Formula	System	Method	Remark	Energy change of reaction from isolated reactants to adsorbed products [eV]
OH-terminated amorphous SiO$_{2}$ (4.1 OH nm⁻²)	reaction O-H* + Ru(cymene)(chd) → O-Ru(cymene)(chd·H)* (Ru(cymene)(chd) = (1,3-cyclohexadiene)(p-cymene)ruthenium) at a full inhibitor layer of (dimethylamino)trimethylsilane (bound by SiMe3(NMe2) + H* → SiC3H9* + C2H7N; 2.8 per nm²), less one molecule per cell,, slab cell with a surface area of 1.45 nm²	rev-vdW-DF2//r²SCAN+rVV10	not checked against measurements; one patch of a glass that a learned potential made; the slab has a lower form	0.17